Simulation summary

Formula  Symmetry  System  Method  Remark  Result
BaCa2MgSnSiO8  P3  -  HSE06  doubtful  direction-averaged hole mass mh (harmonic mean) 3.072 m₀
Zr4Au4AlGa3  P-43m  -  LDA  -  direction-averaged hole mass mh (harmonic mean) 0.272 m₀
NaLiCa2In2F12  P3  -  PBEsol  doubtful  direction-averaged hole mass mh (harmonic mean) 5.998 m₀
Ge2SnCl8  C2/m  -  r²SCAN+rVV10  -  direction-averaged hole mass mh (harmonic mean) 0.839 m₀
HfS2  R-3m  freestanding sheet, 2 layers  LDA  -  direction-averaged hole mass mh (harmonic mean) 0.229 m₀
Cd3Zn2Te5  Cm  -  WC  -  direction-averaged hole mass mh (harmonic mean) 0.170 m₀
CaLaAsSe  R3m  -  BEEF-vdW  -  direction-averaged hole mass mh (harmonic mean) 0.643 m₀
Cs2TeCl4Br2  I4/mmm  -  v2-sregTM  -  direction-averaged hole mass mh (harmonic mean) 1.730 m₀
NiV2O6  Amm2  -  r²SCAN+rVV10  doubtful  direction-averaged hole mass mh (harmonic mean) 1.740 m₀
Pb4O2SBr2  C2/m  freestanding sheet, 1 layer  r²SCAN+rVV10  -  direction-averaged hole mass mh (harmonic mean) 0.592 m₀
Cs3RbGe2Cl6Br2  Amm2  -  PBEsol  doubtful  direction-averaged hole mass mh (harmonic mean) 0.206 m₀
In3Al2PAs4  Imm2  -  LDA  -  direction-averaged hole mass mh (harmonic mean) 0.083 m₀
Bi2PbSnO6  R3  -  r2SCAN  -  direction-averaged hole mass mh (harmonic mean) 1.340 m₀
Zn6GeO8  Fm-3m  -  PBEsol  -  direction-averaged hole mass mh (harmonic mean) 0.835 m₀; polycrystalline shear modulus in the Voigt-Reuss-Hill approximation 62.04 GPa; Young's modulus (Voigt–Reuss–Hill average) 165.4 GPa; elastic modulus C11 229.7 GPa; elastic modulus C12 133.3 GPa; elastic modulus C44 73.44 GPa
MgCd3S3Se  Cm  -  PBEsol  -  direction-averaged hole mass mh (harmonic mean) 0.333 m₀; polycrystalline shear modulus in the Voigt-Reuss-Hill approximation 16.92 GPa; Young's modulus (Voigt–Reuss–Hill average) 46.23 GPa; Poisson's ratio (Voigt–Reuss–Hill average) 0.366; longitudinal acoustic velocity (polycrystalline average) 4.233 km/s
SrGeF6  Fm-3m  -  PBEsol  doubtful  direction-averaged hole mass mh (harmonic mean) 6.300 m₀
Cs2SbOF5  I4mm  -  r²SCAN+D3(BJ)  doubtful  direction-averaged hole mass mh (harmonic mean) 3.157 m₀
WMoS3Se  Pm  -  r²SCAN+rVV10  -  direction-averaged hole mass mh (harmonic mean) 0.741 m₀
RbCuH2  Fd-3m  -  r2SCAN  -  direction-averaged hole mass mh (harmonic mean) 0.758 m₀; polycrystalline shear modulus in the Voigt-Reuss-Hill approximation 25.68 GPa; Young's modulus (Voigt–Reuss–Hill average) 63.61 GPa; Poisson's ratio (Voigt–Reuss–Hill average) 0.239; longitudinal acoustic velocity (polycrystalline average) 4.176 km/s; polycrystalline shear wave velocity 2.447 km/s
In2Sb2SeS  Pm  -  HSE06+D3  -  direction-averaged hole mass mh (harmonic mean) 0.799 m₀; alloy formation enthalpy from the Pm parent compounds InSbSe and InSbS -2.091 meV atom⁻¹
Be2SnGeP4  I-4  -  vdW-DF2  -  direction-averaged hole mass mh (harmonic mean) 0.262 m₀
Hf2ZrSnS8  C2/m  freestanding sheet, 2 layers  r²SCAN+D3(BJ)-ATM+SOC  -  direction-averaged hole mass mh (harmonic mean) 0.361 m₀
MgHgS2  Cm  -  PBEsol  -  direction-averaged hole mass mh (harmonic mean) 1.141 m₀; polycrystalline shear modulus in the Voigt-Reuss-Hill approximation 21.64 GPa; Young's modulus (Voigt–Reuss–Hill average) 57.46 GPa; Poisson's ratio (Voigt–Reuss–Hill average) 0.328; longitudinal acoustic velocity (polycrystalline average) 3.902 km/s
AgS2TaO7  Cmcm  -  rev-vdW-DF2  -  direction-averaged hole mass mh (harmonic mean) 3.653 m₀
Cd2Zn4S2TeSe3  Cm  -  mTASK  -  direction-averaged hole mass mh (harmonic mean) 0.361 m₀
CaHgBr2  R-3m  -  r²SCAN+SOC  -  direction-averaged hole mass mh (harmonic mean) 1.510 m₀
Cs6P2Se5S  Cm  -  PBEsol  doubtful  direction-averaged hole mass mh (harmonic mean) 1.639 m₀
MgI2  P3m1  sheet, 2 layers  rVV10  -  direction-averaged hole mass mh (harmonic mean) 0.779 m₀
Ga2BN2As  Imm2  -  HSE06  -  direction-averaged hole mass mh (harmonic mean) 0.349 m₀; polycrystalline shear modulus in the Voigt-Reuss-Hill approximation 108.9 GPa; Young's modulus (Voigt–Reuss–Hill average) 268.9 GPa; Poisson's ratio (Voigt–Reuss–Hill average) 0.235; longitudinal acoustic velocity (polycrystalline average) 7.373 km/s; polycrystalline shear wave velocity 4.338 km/s
Pb4Cd2Se5Te  P-3m1  -  LAK  -  direction-averaged hole mass mh (harmonic mean) 0.253 m₀
LiSr4TaNb2O12  I4/mmm  -  mBEEF  doubtful  direction-averaged hole mass mh (harmonic mean) 1.365 m₀
InAl2GaAs2Sb2  Cm  -  PBEsol+D3(BJ)  -  direction-averaged hole mass mh (harmonic mean) 0.120 m₀